Computed values

MgCo$_{2}$B$_{6}$ (Immm)
functional: r2SCAN
Bader volume averaged over Mg sites: 5.4 Å3
Bader volume averaged over Co sites: 9.1 Å3
Bader volume averaged over B sites: 8.6 Å3

C16H19N2Sb (P-1)
functional: r²SCAN+rVV10
Bader volume averaged over N sites: 14.3 Å3
Bader volume averaged over H sites: 6.7 Å3
Bader volume averaged over C sites: 10.2 Å3
Bader volume averaged over Sb sites: 25.9 Å3